crystal & symmetry & system & functional & result \\
\hline
Na4Zr2Si3O12 & R-3c & - & DFT (r2SCAN) & theoretical band gap 5.07 eV \\
YReIr & Imma, orthorhombic & without spin polarization & DFT (r2SCAN) & formation energy -0.55 eV/atom \\